DFT results

tetragonal Ni9Ge2S2 in I-4m2
functional: r²SCAN
room-temperature resistivity: 56 μΩ cm

kurgantaite SrCaB5O9Cl·H2O
functional: r²SCAN
high-frequency dielectric constant ε_∞: 2.76
lattice contribution to the static dielectric constant: 7.81
index of refraction (n): 1.66
optical birefringence: 0.031
reflectivity below the band gap: 0.062
electronic polarizability: 18.4 Å³ per formula unit

Mg(HSeO3)2·4H2O in C2/c
functional: r2SCAN+rVV10
Mg-projected mean phonon frequency: 327 cm-1
H-projected mean phonon frequency: 1671 cm-1
Se-projected mean phonon frequency: 243 cm-1
O-projected mean phonon frequency: 420 cm-1

rhombohedral MnSc2SnO6 in R3
functional: r2SCAN+U and HSE06
effective e_33 along the optimum direction: 0.11 C m⁻²
highest longitudinal piezoelectric charge constant d: 1.0 pC/N
largest shear piezoelectric modulus d: 2.7 pC/N
magnitude of the piezoelectric charge constant under hydrostatic pressure: 0.9 pC/N
largest longitudinal piezoelectric voltage constant: 7.6 mV m/N
maximum piezoelectric coupling k² for the thickness mode: 0.0 %

tetragonal BaRh2Ge2 in I4/mmm
functional: r2SCAN + spin-orbit coupling
remark: The undoped crystal's own electrons and holes change the coefficient by 10 μV/K or more up to 10²¹ per cm³ at 300 K, up to 10²¹ at 600 K and up to 10²¹ at 900 K, and the second set's often at heavier doping and lower temperature too. Those values, of which some even have their sign reversed, hang on the overlap, and on giving electrons and holes the same relaxation time. HSE06 gives these bands no gap
Seebeck tensor component S_aa at 300 K without doping: -6 μV/K
Seebeck tensor component S_aa at 600 K without doping: -12 μV/K
Seebeck tensor component S_aa at 900 K without doping: -17 μV/K
intrinsic c-axis thermopower at 300 K: 3 μV/K
intrinsic c-axis thermopower at 600 K: 6 μV/K
intrinsic c-axis thermopower at 900 K: 8 μV/K

calcite-type scandium orthoborate in R-3c, absolute temperature 600 K
functional: r²SCAN
phononic part of the thermal conductivity for heat flow along the crystallographic a axis: 8.8 W/(m·K)
b-direction phonon thermal conductivity k_ph: 8.8 W/(m·K)
κ_L along c: 8.0 W/(m·K)

Ga2AlCrS6 in C2/c
functional: r²SCAN
rms vibrational amplitude of gallium along a single axis at T = 298 K: 0.084 angstrom
rms vibrational amplitude of aluminum along a single axis at T = 298 K: 0.087 angstrom
rms vibrational amplitude of chromium along a single axis at T = 298 K: 0.073 angstrom
rms vibrational amplitude of sulfur along a single axis at T = 298 K: 0.090 angstrom

FeCrO3 in R-3
functional: r2SCAN+U and HSE06
frequency of the strongest IR mode: 473 cm-1
band strength A of the most intense IR absorption: 1954 km/mol
sum of IR intensities: 4552 km/mol
highest LO frequency of the IR-active modes: 702 cm-1